ordered Sr0.5Ca1.5Zn [P4/mmm]
functional: PET-OMAD-S (machine-learned potential)
K0: 24 GPa

Rh3IrBa4Sb4F4 [I-42m]
functional: PET-MAD-S 1.6 (machine-learned potential)
G_Hill: 20.64 GPa
polycrystalline Young's modulus (Hill): 54.96 GPa
ω_max(Γ) of the simulation cell: 277.9 1/cm
mixing energy relative to BaRhSbF and BaIrSbF in the P4/nmm structure: -2.127 meV/atom
isotropic Poisson ratio (VRH): 0.331
polycrystalline longitudinal elastic wave velocity vl: 3.341 km/s